At the DFT (r2SCAN) level, heavily doped InGaZnO4 (R3m) in which 1.4×10²¹ vanadium atoms per cm³ replace 11.1% of the zinc atoms (crystal with separate Ga and Zn layers, neutral dopants in a periodic supercell, undoped r2SCAN lattice parameters, without SOC) (remark: not checked against measurements) shows a band center of the lowest majority-spin V d-derived CB state above the valence-band maximum of 2.02 eV, a lowest majority-spin conduction-band V d level, bottom relative to E_VBM of 2.01 eV, a majority-spin lowest V d band top in the conduction band, referenced to the valence band maximum of 2.04 eV, an occupied fraction of the lowest V d-derived majority-spin level inside the conduction band of 100 % and a V weight of the lowest majority-spin V d level in the conduction band of 83 %.